Simulation summary

r²SCAN predicts that Cs2O7U2 (C2/m) has an avg. Bader charge (Cs) of 0.90 e, an avg. Bader charge (U) of 2.99 e and an avg. Bader charge (O) of -1.11 e.